At the r2SCAN meta-GGA level, Sc3Rh4Bi (space group R-3m) shows an E_f of -0.84 eV per atom. At the r2SCAN meta-GGA level, Ca2Y2In3 (space group R-3m) shows a V_zz(Ca) of -0.13 ×10²¹ V/m², a η of the EFG at Ca of 0.00, a magnitude of C_Q(Ca) of 0.125 MHz, a highest nuclear quadrupole resonance frequency of calcium of 0.027 MHz, a V_zz(Y) of 1.55 ×10²¹ V/m² and a η of the EFG at Y of 0.00. According to r2SCAN+U, Rb4AcNp3O12 (space group C2/m) has a largest on-site spin moment (sphere-integrated) of 1.67 μ_B. According to r2SCAN meta-GGA, Rh5Zn6 (space group Immm) has a plasma energy of 4.91 eV, a root-mean-square Fermi velocity of 5.07 ×10⁵ m/s, a product of electrical resistivity ρ and carrier mean free path λ of 11.5 ×10⁻¹⁶ Ω m², a minimum plasma frequency of 4.31 eV, a max. plasma freq. of 5.43 eV and a ρ_0λ along the best axis of 9.99 ×10⁻¹⁶ Ω m². According to r2SCAN+rVV10, CuClF (space group Pmmn) has a total magnetic moment per atom of 0.00 Bohr magnetons per atom. At the r2SCAN meta-GGA level, Na2AcIrH8 (space group P-3m1) shows a shortest Ir–H bond length of 1.67 Å, a shortest Na–H bond length of 2.28 Å and a shortest Ac–H bond length of 2.67 Å. According to r2SCAN meta-GGA, Y4Ni2InSi4 (space group C2/m) has a modulus of rigidity (G) of 68.2 GPa, a Young's modulus of 167 GPa, a Poisson ratio of 0.22, a mass density of 5.55 g/cc, a hydrostatic bulk modulus of 100 GPa and an elastic anisotropy (universal index) of 0.31. According to HSE06 hybrid DFT, Ba2NiN2 (space group I4/mmm) has a calculated direct band gap of 1.91 eV. According to r2SCAN meta-GGA, Ca5MgZn2 (space group I4/mcm) has a single-crystal elastic constant C11 of 36.2 GPa, a single-crystal elastic constant C12 of 22.8 GPa, a single-crystal elastic constant C13 of 21.6 GPa, a single-crystal elastic constant C33 of 30.4 GPa, a single-crystal elastic constant C44 of 14.7 GPa and a single-crystal elastic constant C66 of 14.1 GPa. According to r2SCAN+U, Ba2NdMoO6 (space group P-1) has a site-averaged Mo spin moment (incl. induced contributions) of 1 μ_B. At the r2SCAN+U level, GdNi7O12 (space group Im-3) shows an interband imaginary permittivity ε″ at 0.5 eV of 22, an interband imaginary permittivity ε″ at 0.75 eV of 15, an interband imaginary permittivity ε″ at 1 eV of 10, an interband imaginary permittivity ε″ at 1.25 eV of 9.9, an interband imaginary permittivity ε″ at 1.5 eV of 8.4 and an interband imaginary permittivity ε″ at 2 eV of 6.0. At the r2SCAN meta-GGA level, Y2Ir2ZnAl (space group Ibam) shows an interband imaginary permittivity ε″ at 3 eV of 14 and an interband imaginary permittivity ε″ at 5 eV of 7.5.